Computed values

formula & system & method & remark & result \\
\hline
gaseous SeF6 & name: selenium hexafluoride & binary-encounter-Bethe (BEB) theory on G0W0 levels//ωB97X-D3(BJ) & not checked against measurements & total electron-impact ionization cross section at 500 eV 5.99 Å²; total electron-impact ionization cross section at 1000 eV 3.85 Å² \\
(2×1) Si(100) with Br on every dimer atom, one each & etch step (*Si)2SiBr2 + H(g) → (*Si)SiHBr2 + *Si• (H• breaking the Si-Si back bond; once the site has reacted with 1 Br2), 1.18 nm² cell & RPBE//r2SCAN+rVV10 & not checked against measurements; includes the strain of a crowded layer; one ligand starts as a bridge to another atom; other bonds change too & reaction energy (from the separated reactants to the product, at the best site found) -2.11 eV \\
amorphous In-Ga-Zn oxide (In:Ga:Zn = 3:2:1) & Ga atom (bonded to 4 O; 3.63 Å from the defect) at an O vacancy (charge 0; the missing O was bonded to 3 In and 1 Zn; nearest metals In at 1.9 Å, Zn at 1.9 Å, In at 2.1 Å, In at 3.2 Å and Zn at 3.5 Å) & HSE06 on r2SCAN geometries & such values missed their lab check; a learned potential made the glass; it may ionize in a larger cell; the sign means little, as η is near 1 & quadrupole coupling C_Q of ⁷¹Ga 10.9 MHz \\
reaction MoO2(acac)2(g) + 3 BH3(g) → Mo(s) + 2 CH2CCHCCH(g) + 3 BH2OH(g) + 3 H2O(g) & acac: acetylacetonate & ωB97M(2) with measured sublimation enthalpies & the same calculation in ωB97M-V missed its lab check & reaction enthalpy at 298 K 3.22 eV \\